Calculated properties

With DFT (PBEsol), we obtain for the band of the skeletal bend at C bonded to Mo and O (mixed with the skeletal bend at Mo bonded to five C and O; the 3rd highest in wavenumber of 4 such; one mode per cell) at the reacting site after the step Mo(CO)6 → Mo(CO)5* + CO on (101)-oriented alpha-cristobalite SiO2 with 4.9 Q3 Si-OH surface sites per nm² (1.6 nm² cell) (remark: not checked against measurements; the product may have lower forms) an infrared intensity I⊥ (per cell, field perpendicular to the surface plane) of 0.2 km/mol.
Calculations on the band of the bend of GeH bonded to Ge and two Si (2 modes per cell) at the reacting site after the step PH3(g) → PH2* + H* (at the two atoms of one dimer (bare Ge and bare Ge)) on bare silicon (001) surface with a 2×1 reconstruction (2.4 nm² cell) with rev-vdW-DF2 (remark: not checked against measurements; the product may have lower forms) yield an infrared intensity I⊥ (per cell, field perpendicular to the surface plane) of 0.3 km/mol.